[HSE06] chalcopyrite AgGaS2 [I-42d], Ni substituting for Ag, 1 in 8: computed largest energy gap near the Fermi level = 1.822 eV, computed E_LUMO − E_HOMO = 1.822 eV, total magnetization of the cell = 1 μ_B, largest atomic spin magnetic moment = 0.948 μ_B; vs experimental value: undoped AgGaS2 (I-42d): band gap 2.7 eV (300 K, thermal gap)
[SevenNet-l3i5 (machine-learned potential)] Ti2RuB2 [P4/mbm], (100) facet, 5.8 Å thick: surface energy = 2.89 J/m2
[PBEsol] InGaPSb [Cm], Cd substituting for In (next to 1 P and 3 Sb), 1 in 9: computed E_LUMO − E_HOMO = 0.000 eV
[PBEsol+SOC] GdPdIn [P-62m], (10-10) surface, 6.6 Å film: density of states within about 0.2 eV of the Fermi energy = 1.669 states/eV per atom, largest atomic spin magnetic moment = 6.781 μ_B, largest orbital moment magnitude on any atom = 0.257 μ_B
[HISS] Sc2ZrPd [P4/mmm], (110) surface, 9.3 Å film: density of states within about 0.2 eV of the Fermi energy = 0.698 states/eV per atom
[PBEsol] Mg6Ga5Al [Immm]: density of states within about 0.4 eV of the Fermi energy = 0.354 states/eV per atom
[r2SCAN] hP6-WB2, (10-10) facet, 7.6 Å thick: density of states within about 0.2 eV of the Fermi energy = 0.275 states/eV per atom
[r2SCAN] TiCu2Al [P63/mmc], neutral Cu vacancy, 32-atom cell: average nearest-neighbor outward relaxation at the defect site = -0.046 Å, max. displacement of host atoms = 0.155 Å
[r2SCAN] Cd3Hg2Se3S2 [Cm]: electron effective mass = 0.05 mₑ
[HSE06] V4AgTe8 [F-43m], (001) facet, 16.3 Å thick: density of states within about 0.2 eV of the Fermi energy = 0.219 states/eV per atom, near-EF spin polarization = -55.95 %, largest atomic spin magnetic moment = 2.085 μ_B
[r2SCAN] WInO4 [P2_1/c]: cell volume per atom = 12.1 Å³/atom
[LAK] Tl5AgO2S [P4/mmm] (remark: doubtful: it includes the strain energy of another functional's geometry): ΔEf = -0.39 eV atom⁻¹
[rev-vdW-DF2] CrFe2Al [P4/mmm], (110) facet, 3.9 Å thick (remark: doubtful: it includes the strain energy of another functional's geometry): surface energy = 2.54 J/m2
[LDA] AlBAs2 [R3m], (11-20) surface, 7.3 Å film (remark: doubtful: it includes the strain energy of another functional's geometry): surface energy = 0.76 J/m2
[r²SCAN+SOC] SrAu5Zn [I-4m2], (100) surface, 10.7 Å film: work function φ = 4.55 eV
[PBEsol] CaCo2Si2, (100)-cut slab, ~10 Å thick, outermost Co replaced by Pd: average nearest-neighbour interatomic distance = 2.417 Å, thickness between the outermost atoms = 8.004 Å, shortest interatomic distance between a substituted site and the remainder of the film = 2.297 Å